Computed values

Within harmonic transition-state theory on rev-vdW-DF2, the elementary step chd* → cyclo[CH2CHCHCHCHCH]* + H* on Ru(0001) with coadsorbed CH2CHCH2 at 2.9 per nm² (1.02 nm² cell, chd: 1,3-cyclohexadiene) (remark: this method missed its lab check on clean surfaces' barriers; may be too fast, as any rise to the separated fragments isn't counted) is found to have a log10 k_fwd (s⁻¹) at 200 °C of 11.8, a log10 k_fwd (s⁻¹) at 300 °C of 12.1 and a log10 k_fwd (s⁻¹) at 400 °C of 12.2.

Within ωB97X-D3(BJ), gaseous Ti(NH2NH)(CH3)Cl2 is found to have a magnitude of the dipole moment of 5.66 D.